Simulation summary

Ba₂MgTaO₆ (space group Fm3̄m)
functional: DFT (r2SCAN)
reflectivity for light of wavelength 450 nm: 9 %
reflectivity for light of wavelength 550 nm: 8 %
reflectivity for light of wavelength 633 nm: 5 %
reflectivity for light of wavelength 650 nm: 5 %

CaCuGaGe2 (space group I-4m2)
functional: DFT (r2SCAN)
reflectivity for light of wavelength 450 nm: 57 %
reflectivity for light of wavelength 550 nm: 57 %
reflectivity for light of wavelength 633 nm: 49 %
reflectivity for light of wavelength 650 nm: 49 %

SrMgIn2 (space group Pnma)
functional: DFT (r2SCAN)
reflectivity for light of wavelength 450 nm: 66 %
reflectivity for light of wavelength 550 nm: 69 %
reflectivity for light of wavelength 633 nm: 68 %
reflectivity for light of wavelength 650 nm: 67 %

Cr₃RuRh₂ (space group P4/mmm)
functional: DFT (r2SCAN)
reflectivity for light of wavelength 450 nm: 57 %
reflectivity for light of wavelength 550 nm: 61 %
reflectivity for light of wavelength 633 nm: 71 %
reflectivity for light of wavelength 650 nm: 71 %

NaAuSn (space group Pnma)
functional: DFT (r2SCAN)
reflectivity for light of wavelength 450 nm: 58 %
reflectivity for light of wavelength 550 nm: 61 %
reflectivity for light of wavelength 633 nm: 60 %
reflectivity for light of wavelength 650 nm: 59 %

LaScPd₂Ge₂ (space group P3̄m1)
functional: DFT (r2SCAN)
reflectivity for light of wavelength 450 nm: 45 %
reflectivity for light of wavelength 550 nm: 40 %
reflectivity for light of wavelength 633 nm: 41 %
reflectivity for light of wavelength 650 nm: 43 %

Rh₅Zn₄Al (space group P4/mmm)
functional: DFT (r2SCAN)
reflectivity for light of wavelength 450 nm: 50 %
reflectivity for light of wavelength 550 nm: 48 %
reflectivity for light of wavelength 633 nm: 47 %
reflectivity for light of wavelength 650 nm: 48 %

ScMgAuIn (space group F4̄3m)
functional: DFT (r2SCAN)
reflectivity for light of wavelength 450 nm: 54 %
reflectivity for light of wavelength 550 nm: 42 %
reflectivity for light of wavelength 633 nm: 46 %
reflectivity for light of wavelength 650 nm: 47 %